Simulation summary

amorphous InGaZnO4 cooled from the melt at 270 K/ps, O atom (bonded to 2 In and 2 Zn; 2.86 Å from the defect) at an O vacancy holding two H (charge 0; as two H on metals; the missing O was bonded to 2 Ga and 1 Zn; nearest metals Zn at 1.8 Å, Ga at 2.0 Å, Ga at 2.2 Å, In at 3.6 Å and Zn at 3.7 Å) by HSE06 on r2SCAN geometries (remark: such values missed their lab check; a learned potential made the glass; includes a lasting rearrangement of the glass) -> ¹⁷O quadrupolar coupling constant C_Q -2.88 MHz
amorphous In-Ga-Zn oxide (In:Ga:Zn = 1:1:2), O atom (bonded to 1 In, 1 Ga and 1 Zn; 2.81 Å from the defect) at interstitial H (charge -1; as H on metal; nearest metals Zn at 1.7 Å, In at 1.9 Å, Ga at 2.9 Å, Zn at 3.4 Å and Zn at 3.5 Å) by LAK on r2SCAN geometries (remark: such values missed their lab check; a learned potential made the glass; usually not the lowest form at this charge) -> ¹⁷O quadrupolar coupling constant C_Q 4.29 MHz
amorphous In-Ga-Zn-O (In:Ga:Zn = 3:1:2), O atom (bonded to 2 In and 2 Zn; 2.68 Å from the defect) at an O vacancy holding one H (charge -1; as H on metal; the missing O was bonded to 3 In and 1 Zn; nearest metals In at 1.7 Å, In at 2.1 Å, In at 2.5 Å, In at 2.7 Å and Zn at 3.7 Å) by HSE06 on r2SCAN geometries (remark: such values missed their lab check; a learned potential made the glass; it may ionize in a larger cell; metals trap two of the electrons, and in HSE06 such forms are almost never as stable as charge +1) -> ¹⁷O quadrupolar coupling constant C_Q -3.35 MHz
amorphous In-Ga-Zn-O (In:Ga:Zn = 2:1:2), O atom (bonded to 1 In and 2 Ga; 3.10 Å from the defect) at interstitial H (charge -1; as H on metal; nearest metals Ga at 1.7 Å, In at 1.9 Å, In at 3.0 Å, Ga at 3.0 Å and In at 3.2 Å) by HSE06 on r2SCAN geometries (remark: such values missed their lab check; a learned potential made the glass; usually not the lowest form at this charge) -> ¹⁷O quadrupolar coupling constant C_Q 4.93 MHz
amorphous In-Ga-Zn-O (In:Ga:Zn = 2:1:1), O atom (bonded to 2 Ga; to 1 In and 2 Ga without the defect; 2.58 Å from the defect) at an O vacancy holding one H (charge -1; as H on metal; the missing O was bonded to 1 In, 1 Ga and 1 Zn; nearest metals In at 2.2 Å, In at 2.6 Å, Ga at 3.3 Å, Zn at 3.6 Å and Ga at 3.8 Å) by HSE06 on r2SCAN geometries (remark: such values missed their lab check; a learned potential made the glass; it may ionize in a larger cell; metals trap two of the electrons, and in HSE06 such forms are almost never as stable as charge +1; includes a lasting rearrangement of the glass) -> ¹⁷O quadrupolar coupling constant C_Q 4.50 MHz
a-InGaO (In:Ga = 1:1), O atom (bonded to 2 In and 1 Ga; 3.24 Å from the defect) at interstitial H (charge +1; as a hydroxyl; nearest metals In at 2.7 Å, In at 2.7 Å, In at 2.9 Å, Ga at 2.9 Å and In at 3.0 Å) by HSE06 on r2SCAN geometries (remark: such values missed their lab check; a learned potential made the glass) -> ¹⁷O quadrupolar coupling constant C_Q 5.45 MHz
amorphous In-Ga-Zn-O (In:Ga:Zn = 2:1:3), O atom (bonded to 3 In and 1 Zn; to 2 In and 2 Zn without the defect; 3.05 Å from the defect) at interstitial H (charge +1; as a hydroxyl; nearest metals Zn at 2.5 Å, In at 2.7 Å, In at 2.7 Å, In at 2.7 Å and Zn at 2.9 Å) by HSE06 on r2SCAN geometries (remark: such values missed their lab check; a learned potential made the glass; includes a lasting rearrangement of the glass) -> ¹⁷O quadrupolar coupling constant C_Q 2.12 MHz
amorphous In-Zn oxide (In:Zn = 1:1), O atom (bonded to 4 In; 3.94 Å from the defect) at interstitial H (charge -1; as H on metal; nearest metals In at 1.8 Å, In at 2.0 Å, In at 2.9 Å, In at 2.9 Å and In at 3.0 Å) by LAK on r2SCAN geometries (remark: such values missed their lab check; a learned potential made the glass; usually not the lowest form at this charge) -> ¹⁷O quadrupolar coupling constant C_Q -1.61 MHz